Calculations on an O atom (bonded to 3 In at 2.00 to 2.15 Å) in amorphous In-Ga-Zn oxide (In:Ga:Zn = 4:1:1) (defect-free, quenched sample 6) with HSE06 on r²SCAN geometries (remark: such values missed their lab check; a learned potential made the glass) yield an oxygen-17 quadrupolar coupling C_Q of 5.99 MHz.

With HISS, we obtain for N_O with an additional F near the a-SiO2/a-InGaZnO4 interface, model 2 (a-InGaZnO4 side of interface 1, d = 3.5 Å) (remark: one site in one model; its depth differs with its charge; not checked against measurements) a binding energy of F relative to a free F atom (positive if bound), charge state -1 before and after binding of 2.53 eV and a binding energy with respect to atomic F (positive = exothermic binding) at EF = EC of amorphous InGaZnO4 of 4.11 eV.

With RPBE//r²SCAN+rVV10, we obtain for the etch step (*Ge)2(*GeH)Ge• + Br2(g) → (*Ge)2(*GeH)GeBr + Br(g) (the dangling bond taking Br from Br2) on Ge(100)-(2×1), with one H on each dimer atom (1.28 nm² cell) (remark: r2SCAN+rVV10 missed its lab check on barriers; no saddle was found; other bonds change too; semilocal DFT tends to lower or remove radicals' barriers) an overall Ea (max. rise from any state to a later one, incl. desorption) of 0.88 eV.

Calculations on decohesion at a (111) layer of lanthanum atoms substituting for rhodium in metallic rhodium (Rh) (Fm-3m) (1 La per 4 primitive in-plane unit cells (planar density 4.0 × 10¹⁴ cm⁻²), electrically neutral cell, fracture plane between layers initially 2.19 Å apart) with r2SCAN (remark: r2SCAN probably overstates the clean faces' magnetism) yield a traction at a rigid opening displacement of 2.2 Å of 4.64 GPa.